Computed values

Compound & System & Method & Remark & Distance between Pb and its nearest neighbor O in the -1 charge state [Å] & off-center distance of the Pb dopant, charge state -1 [Å] & Distance between Pb and its nearest neighbor O in the -2 charge state [Å] & off-center distance of the Pb dopant, charge state -2 [Å] \\
\hline
zircon-type HfSiO$_4$ & Pb replacing Si & r²SCAN & this charge state isn't settled & 2.05 & 0.59 & 2.14 & 0.62 \\